Simulation summary

| Crystal | Theory | Remark | ΔE‡ from the separately adsorbed reactants [eV] |
|---|---|---|---|
| the reaction Mo(C6H6)* + O* → Mo(cyclo[CCHCHCHCHCH])* + OH* on Mo(110) | optB88-vdW//rev-vdW-DF2 | the same calculation in rev-vdW-DF2 missed its lab check | 1.59 |